DFT results

formula, space group, method, calculated band gap [eV]
Cs2SnCl2At2, I4/mmm, HSE06, 2.12